First-principles data

When a Pd substitutional on Ni in Zr₂Pt₃NiSi₄ in P4̄m2 (1/4 substitution) is calculated with mBEEF (remark: doubtful: it includes the strain energy of another functional's geometry), the substitution energy E_sub is 0.02 eV.
We ran PBEsol+DMFT on ScMnRh2 in Fm-3m and found that its max. long-lived d moment (PM state) is 3.950 μ_B and its max. d-shell μ_inst is 4.054 μ_B.
When a Ru substitutional on Ge in post-perovskite magnesium metagermanate in Cmcm (1/6 substitution) is calculated with AK13 (remark: doubtful: differences from other cells or methods may come from unequal k-meshes, smearings or other settings), the maximum spin magnetic moment on a single atom is 1.520 μ_B.
We ran GGA-PBEsol on Ir3Pt in C2/m and found that its average DOS within approximately ±0.4 eV of the Fermi level is 1.077 states/eV per atom.
We ran HSE on a KMgSbCl₆(112̄0) slab in P312 (6.7 Å thin film) and found that its theoretical Eg is 4.84 eV.
We ran MACE-MPA-0 (machine-learned potential) on SbNbO₄ in C2/c and found that its heat of formation is -2.14 eV per atom.
We ran HSE on a neutral Zr-on-Ru antisite in ZrRuAu2 in P4/mmm (32-atom cell) (remark: doubtful) and found that its average DOS within approximately ±0.4 eV of the Fermi level is 0.283 states/eV per atom.
When an Ir substitutional on Ag in Ag₂O₃ (silver(III) oxide) in Fdd2 (1/12 substitution) is calculated with optB88-vdW, the theoretical energy separation between the highest filled and lowest empty states is 0.129 eV.